Simulation summary

Crystal & Case & Method & Remark & lg(r$_{f}$ / s⁻¹) per site, reverse reaction excluded, T = 250 °C \\
\hline
clean (111) facet of Ir & reaction MoO2Cl2 → MoO2Cl* + Cl*, 1.02 nm² slab cell, gas phase at 10 Pa & transition-state theory on optB88-vdW//r2SCAN+rVV10 & r2SCAN+rVV10 missed its lab check on sticking probabilities; a higher saddle may lie on the way; the adsorbed molecule has a nearly broken bond & 4.2 \\